Calculated properties

crystal  symmetry  method  shear elastic modulus [GPa]  Young's modulus [GPa]
CaNi2As2  I4/mmm, #139  r²SCAN  46  118
Tb3NiAl5  P-62m, #189  r²SCAN  59  142